Nb$_{3}$Au$_{2}$ [I4/mmm], -3% axial strain in the [001] direction by WC → theoretical E$_{g}$ 0.00 eV
Mn$_{7}$Pd$_{9}$ [I4/mmm], under an applied pressure of 9 GPa by PET-OMat-S (machine-learned potential) (remark: not the ground state) → volume 14.0 Å³ per atom
Cd2Be4Se3Te3 [P3m1] by MS2 → theoretical direct gap E$_{g}$,dir 0.825 eV
Rb$_{2}$ZnSnTe$_{4}$ [I$\bar{4}$2m], uniaxially strained by -1.5% along [001], zero transverse strain by HSE06 hybrid DFT → average nearest-neighbor distance 2.938 Å, minimum distance from Sn to its nearest neighbors 2.760 Å, longest Sn bond length in the first coordination shell 2.760 Å